half-Heusler TiFeSb; DFT (r2SCAN); rms displacement along one axis at 0 K (Ti): 0.045 Å; rms displacement along one axis at 0 K (Fe): 0.040 Å; rms displacement along one axis at 0 K (Sb): 0.033 Å
antifluorite sodium selenide [Fm-3m]; r2SCAN+rVV10; mean phonon frequency (Na): 163 cm-1; mean phonon frequency (Se): 112 cm-1
tetragonal Ga2SiTe [I-42d], p-type carriers; r2SCAN+SOC (remark: The undoped crystal's own electrons and holes change the coefficient by 10 μV/K or more up to 10¹⁸ per cm³ at 900 K, and the second set's often at heavier doping and lower temperature too. Those values hang on the gap, and on giving electrons and holes the same relaxation time. r2SCAN usually makes a gap too narrow. HSE06 gives these bands a gap of 1.28 eV); Seebeck coefficient at 900 K (doping 1e+18 per cm³): 514 μV/K; Seebeck coefficient at 900 K (doping 1e+19 per cm³): 409 μV/K; Seebeck coefficient at 900 K (doping 1e+20 per cm³): 229 μV/K; Seebeck coefficient at 900 K (doping 1e+21 per cm³): 100 μV/K
trigonal Gd2GeCl2 [P-3m1], at 300 K; r2SCAN+rVV10; median speed (heat carriers along the worst direction): 0.72 km/s; median lifetime (heat carriers along the worst direction): 40 ps
monoclinic Cu2MgSiSe2S2 [C2]; DFT (r2SCAN); largest Pockels coefficient: 1.09 pm/V; largest n3r: 19.1 pm/V; largest n3r over the permittivity along the field: 2.18 pm/V
hexagonal ordered MoTe1.5Se0.5 [P-6m2]; r2SCAN+rVV10; vibrational free energy (50 K): 31 meV/atom; vibrational free energy (100 K): 27 meV/atom; vibrational free energy (200 K): 8 meV/atom; vibrational free energy (298 K): -22 meV/atom; vibrational free energy (600 K): -156 meV/atom; vibrational free energy (1000 K): -394 meV/atom
Cd2ZnTe2Se [Cmc21], at 300 K; r2SCAN+rVV10; lattice thermal conductivity (a): 3.3 W/(m K); lattice thermal conductivity (b): 3.4 W/(m K); lattice thermal conductivity (c): 3.7 W/(m K)
hexagonal V4AuGaC2 [P-6m2]; PBEsol+SOC; resistivity at 300 K (a): 15 μΩ cm; resistivity at 300 K (c): 47 μΩ cm